First-principles data

At the r²SCAN level, NbVN2 (space group Pmm2) shows a crystal density of 7.321 g cm⁻³ and a mean nearest-neighbour distance of 2.132 angstrom.